Computed values

According to r2SCAN+rVV10, Pm-3m RuAl(100)/Ia-3 Y2O3(110), lattice match 2 (remark: this method failed a lab check: work of separation) has a work of separation of 2.02 J/m².